RuOF₄* → RuOF₃* + F* on Ru(0001) precovered with 15.7 Zn/nm², periodic surface cell of 1.02 square nanometres by RPBE//rev-vdW-DF2 (remark: an adsorbed state may be short-lived; the barrier may be far too high, as the path may not begin at the reactant's lowest pose) → activation barrier relative to the adsorbed reactant 0.95 eV
Ir(acac)3* → Ir(acac)2* + acac* on Zn-precovered Ir(111) (15.5 Zn/nm²), 1.61 nm² cell, acac: acetylacetonate by r2SCAN+rVV10//rev-vdW-DF2 (remark: the same calculation in rev-vdW-DF2 missed its lab check on clean surfaces' barriers) → activation barrier relative to the adsorbed reactant 1.78 eV, transition-state energy referenced to the vapour-phase reactant 1.14 eV
CH₃N(CH₃)CH₂CHN(CH₃)CH₃_ad → CH₃N(CH₃)CH₂CH_ad + N(CH₃)₂_ad on NiSi(010) (Ni/Si-term., b < a < c) by r2SCAN+rVV10//rev-vdW-DF2 (remark: the same calculation in rev-vdW-DF2 missed its lab check) → activation barrier relative to the adsorbed reactant 0.80 eV
reaction Al(C2H5)(Cp)* → Al(Cp)* + C2H5* on Al/Cu-terminated θ-CuAl2(101) by optB88-vdW//rev-vdW-DF2 (remark: the same calculation in rev-vdW-DF2 missed its lab check) → activation barrier relative to the adsorbed reactant 0.58 eV
reaction Mo(PhEt)2* → Mo(PhEt)* + PhEt* on Mo(110) precovered with 1.1 PhEt per nm², 1.75 nm² cell, PhEt: ethylbenzene by rev-vdW-DF2 (remark: this method missed its lab check on clean surfaces' barriers; only an estimate, as no saddle converged) → activation barrier relative to the adsorbed reactant 1.08 eV
decomposition of adsorbed RhCl(CO)₂ to adsorbed RhCl(CO) and adsorbed CO on Rh(211) with 5.6 preadsorbed Al atoms per nm², periodic surface cell of 1.07 square nanometres by rev-vdW-DF2 (remark: this method missed its lab check on clean surfaces' barriers; a ligand is bound by another atom than usual; an adsorbed state may be short-lived; it may split as it lands) → activation barrier relative to the adsorbed reactant 0.06 eV
the reaction SiOCH(CH3)2* → CH3CH(CH3)O* + Si* on Si/Ti-terminated C54-TiSi2(131) (axes a < b < c) by optB88-vdW//rev-vdW-DF2 (remark: the same calculation in rev-vdW-DF2 missed its lab check) → activation barrier relative to the adsorbed reactant 0.11 eV